PBEsol gives orthorhombic Mo1 Si2 Zr1 (Pmm2) a formation energy of -0.42 eV/atom.
WC predicts that orthorhombic Ba2 P2 Zn1 (Ibam) has a formation energy of -0.93 eV/atom.
OFR2 predicts that hexagonal Pt1 Ru1 (P-6m2) has a formation energy of 0.13 eV/atom.
HSE06 predicts that rhombohedral thallium bismuth telluride (TlBiTe2) (R3m) has a formation energy of -0.33 eV/atom.